Computed values

Task: estimate the r2SCAN+rVV10 result for InSiSe₃ in P3̄1m, No. 162.
Answer: ΔEf -0.62 eV per atom

Q: What does r2SCAN+rVV10 give for K₂Na₂ZnAs₂(101̄4) surface in R3̄m, No. 166 (remark: perhaps lowered by a distortion)?
A: The surface energy γ is 0.35 J m⁻².

Q: What does r2SCAN+rVV10 give for HfOS in I4/m?
A: The ΔEf is -2.75 eV per atom.

Q: What does DFT (r2SCAN) give for SrOs₄B₄ in P4₂/n, No. 86?
A: The atomic volume is 12.9 Å³ per atom.